Computed values

1. NbPdAl (P63/mmc): mBEEF volume 15 Å³ per atom
2. Sc2SbSe (P4/mmm): MACE-MPA-0 (machine-learned potential) volume 23 Å³ per atom